ordered In0.4Ga0.2Al0.4N (R3m, #160), [1-100] axis strained by +2%, remaining dimensions unchanged
functional: GGA-PBEsol
frequency of the lowest Γ-point optical mode (negative values denote imaginary frequencies): 61.83 1/cm

A15 Cr3Ge, -2% equibiaxial strain in (001)
functional: r²SCAN
frequency of the lowest Γ-point optical mode (negative values denote imaginary frequencies): 158.4 1/cm

ordered HgS0.25Se0.25Te0.5 (R3m, #160)
functional: MACE-MPA-0 (machine-learned potential)
frequency of the lowest Γ-point optical mode (negative values denote imaginary frequencies): 20.45 1/cm

AlKTe2 (C2/c, #15)
functional: r²SCAN+D3(BJ)
frequency of the lowest Γ-point optical mode (negative values denote imaginary frequencies): 12.45 1/cm
ε∞ (isotropic average): 4.843
long-wavelength index of refraction (isotropic average): 2.201